Simulation summary

Compound & Space group & System & Functional & Result & measured \\
\hline
C9 Gd1 Hf16 Mn1 N36 & P3 & - & r2SCAN & crystal density 7.83 g/cc; E_hull (compound itself excluded from the hull) 32 meV per atom; cohesive energy per atom 6.77 eV per atom & - \\
Ge2 Sc1 Tc4 & P42/mnm & - & r2SCAN & crystal density 8.76 g/cc; E_hull (compound itself excluded from the hull) -3 meV per atom; cohesive energy per atom 5.64 eV per atom; D(E_F) 0.49 per eV per atom & - \\
Ba1 Hf4 Lu2 S12 & C2/m & - & r²SCAN+rVV10 & crystal density 5.11 g/cc; E_hull (compound itself excluded from the hull) 33 meV per atom; cohesive energy per atom 5.96 eV per atom & - \\
S6 Sn1 Ta3 & P63/mcm & - & r2SCAN & crystal density 6.69 g/cc; E_hull (compound itself excluded from the hull) -34 meV per atom; cohesive energy per atom 5.62 eV per atom; D(E_F) 0.25 per eV per atom & - \\
Sc3Zr6C8 & P3m1 & - & r2SCAN & crystal density 5.46 g/cc; E_hull (compound itself excluded from the hull) 21 meV per atom; cohesive energy per atom 7.17 eV per atom; D(E_F) 0.22 per eV per atom & - \\
Br3 Sb1 Sr3 & Pm-3m & - & r2SCAN & crystal density 3.90 g/cc; E_hull (compound itself excluded from the hull) -6 meV per atom; cohesive energy per atom 3.74 eV per atom & - \\
Au4 Pt7 Ti3 & Cmmm & - & r2SCAN & crystal density 17.30 g/cc; E_hull (compound itself excluded from the hull) 41 meV per atom; cohesive energy per atom 5.47 eV per atom; D(E_F) 0.33 per eV per atom & - \\
Li1 Pd2 Si1 & Fm-3m & - & r2SCAN & crystal density 8.00 g/cc; E_hull (compound itself excluded from the hull) -28 meV per atom; cohesive energy per atom 4.29 eV per atom; D(E_F) 0.38 per eV per atom & - \\
Ag2 Hg1 S2 Se2 Si1 & C2 & - & r2SCAN & crystal density 5.80 g/cc; E_hull (compound itself excluded from the hull) 37 meV per atom; cohesive energy per atom 3.09 eV per atom & - \\
As2 S9 & P321 & - & r²SCAN+rVV10 & crystal density 1.57 g/cc; cohesive energy per atom 3.06 eV per atom & - \\
MgB2C2 & Pmc21 & - & r2SCAN & crystal density 2.44 g/cc; E_hull (compound itself excluded from the hull) 37 meV per atom; cohesive energy per atom 6.04 eV per atom & - \\
B1 Cu1 S2 & Pmc21 & - & r2SCAN & crystal density 4.07 g/cc; cohesive energy per atom 4.40 eV per atom & - \\
MgZn3O4 & P63mc & - & r2SCAN & crystal density 5.00 g/cc; E_hull (compound itself excluded from the hull) 24 meV per atom; cohesive energy per atom 4.13 eV per atom & - \\
Li1 O2 Pr1 & P21/c & - & r2SCAN & crystal density 5.87 g/cc; E_hull (compound itself excluded from the hull) -7 meV per atom & - \\
LiUO3Cl & Imma & - & r²SCAN+rVV10 & crystal density 4.96 g/cc; E_hull (compound itself excluded from the hull) 46 meV per atom; cohesive energy per atom 5.74 eV per atom & - \\
Ba7 Br48 Ca16 Hg1 & P31m & - & r²SCAN0 & crystal density 3.55 g/cc; E_hull (compound itself excluded from the hull) 34 meV per atom & - \\
As6 Nb5 & P63/mmc & - & r2SCAN & crystal density 7.58 g/cc; cohesive energy per atom 5.09 eV per atom; D(E_F) 0.462 per eV per atom & - \\
Hf1 W7 & C2/m & - & r2SCAN & crystal density 18.59 g/cc; E_hull (compound itself excluded from the hull) 71 meV per atom; cohesive energy per atom 7.76 eV per atom; D(E_F) 0.36 per eV per atom & - \\
Ca6Zn2As2Se5 & R-3m & - & r²SCAN+rVV10 & crystal density 4.22 g/cc; E_hull (compound itself excluded from the hull) 1 meV per atom; cohesive energy per atom 4.24 eV per atom & - \\
Co2 Ga1 Ge2 & P-3m1 & - & PBEsol & crystal density 8.28 g/cc; E_hull (compound itself excluded from the hull) 13 meV per atom; D(E_F) 0.31 per eV per atom & - \\
Ge2 Li2 Th1 & P21/m & - & r2SCAN & crystal density 6.87 g/cc; E_hull (compound itself excluded from the hull) -5 meV per atom; cohesive energy per atom 3.97 eV per atom; D(E_F) 0.09 per eV per atom & - \\
B36 V17 Y1 & P6/mmm & non-spin-polarized & r2SCAN & crystal density 5.17 g/cc; cohesive energy per atom 6.39 eV per atom; D(E_F) 0.381 per eV per atom & - \\
Al2 Cu1 La3 O9 & P-3c1 & - & r2SCAN & crystal density 6.72 g/cc; E_hull (compound itself excluded from the hull) 35 meV per atom; cohesive energy per atom 6.36 eV per atom & - \\
Mg2 Ni9 Pr1 & R-3m & - & r2SCAN & crystal density 7.45 g/cc; E_hull (compound itself excluded from the hull) 4 meV per atom; D(E_F) 0.68 per eV per atom & - \\
Al1 Ni16 O32 Si7 & Cm & - & r²SCAN+U & crystal density 4.90 g/cc; E_hull (compound itself excluded from the hull) 17 meV per atom & - \\
Be2 Se3 & Cm & non-spin-polarized & r²SCAN+rVV10 & crystal density 4.32 g/cc; cohesive energy per atom 3.79 eV per atom & - \\
TaNbSnC & P-3m1 & - & r2SCAN & crystal density 9.94 g/cc; E_hull (compound itself excluded from the hull) 90 meV per atom; cohesive energy per atom 6.73 eV per atom; D(E_F) 0.36 per eV per atom & - \\
Au5 Ba3 Mg1 & P-62m & - & r2SCAN & crystal density 9.05 g/cc; E_hull (compound itself excluded from the hull) 20 meV per atom; cohesive energy per atom 3.52 eV per atom; D(E_F) 0.49 per eV per atom & - \\
Sc3Ti5N8 & R-3m & - & r2SCAN & crystal density 5.01 g/cc; E_hull (compound itself excluded from the hull) 8 meV per atom; cohesive energy per atom 6.64 eV per atom; D(E_F) 0.36 per eV per atom & - \\
Cs1 Hf3 N5 Zr1 & P63mc & - & r²SCAN+rVV10 & crystal density 10.03 g/cc; E_hull (compound itself excluded from the hull) 30 meV per atom; cohesive energy per atom 6.82 eV per atom; D(E_F) 0.06 per eV per atom & - \\
CsBa2La4Al3Ti2Ta2O22 & P21/c & - & r2SCAN & crystal density 6.60 g/cc; E_hull (compound itself excluded from the hull) 29 meV per atom; cohesive energy per atom 6.72 eV per atom & - \\
orthorhombic bismuth selenide & Pnma & - & optB88-vdW & crystal density 7.47 g/cc; E_hull (compound itself excluded from the hull) 23 meV per atom & Bi2Se3 (R-3m): density 7500 kg/m³ \\